rev-vdW-DF2 run on amorphous SiO2 with 4.1 OH/nm², band of the O-H stretch of OH bonded to Si (one mode per cell) at the reacting site after the step O-H* + O-Hf(NEtMe)3* → (O)2Hf(NEtMe)2* + HNEtMe (earlier: Hf(NEtMe)4 binds at O-H and loses NEtMe as HNEtMe), 1.5 nm² cell (remark: such values missed their lab check in r2SCAN+rVV10; one small patch, and a learned potential made the glass; the product may have lower forms) finished: ω_harm = 3624 cm^-1
r2SCAN run on alpha-Al2O3 (space group R-3c), vacancy of O next to interstitial H, charge -1 (remark: such values missed their lab check, which had only other elements) finished: initial-state Al 2p core-level shift ΔEB with respect to the perfect crystal for the atom at 1.5 Å from the defect centre = -0.57 eV, initial-state Al 2p core-level shift ΔEB with respect to the perfect crystal for the atom at 1.7 Å from the defect centre = -0.92 eV, initial-state Al 2p core-level shift ΔEB with respect to the perfect crystal for the atom at 2.3 Å from the defect centre = -0.83 eV, initial-state Al 2p core-level shift ΔEB with respect to the perfect crystal for the atom at 2.4 Å from the defect centre = -0.80 eV, initial-state Al 2p core-level shift ΔEB with respect to the perfect crystal for the atom at 3.0 Å from the defect centre = -0.36 eV, initial-state Al 2p core-level shift ΔEB with respect to the perfect crystal for the atom at 3.1 Å from the defect centre = -0.28 eV
PBEsol run on zinc blende SiGe, Na diffusing interstitially, an ordered alloy, path: the lowest for long-range travel, charge +1 (remark: not checked against measurements) finished: activation energy for migration = 1.01 eV, activation volume for migration (positive when the barrier increases with pressure) = 3.8 Å^3, slope of migration energy vs. tensile biaxial strain in the (001) plane = -24 meV/%, lowest (signed) strain coefficient of the migration energy among orientations, under uniaxial tension along [110] = -44 meV/%, highest change in migration barrier per unit tensile strain over all orientations, uniaxial stress along [110] = 21 meV/%
r2SCAN run on monoclinic zirconia (space group #14), (H_i–Al_Zr) defect complex, charge 0, C1 symmetry, atom: the defect's H, with 1 O as neighbours finished: largest principal self-force constant with all other atoms frozen = 46.5 eV/Å², on-site force constant along the intermediate principal axis (all other atoms fixed) = 3.26 eV/Å², lowest eigenvalue of the single-atom Hessian (all other atoms frozen) = 0.98 eV/Å², decrease in harmonic zero-point energy on replacing hydrogen with deuterium = 88 meV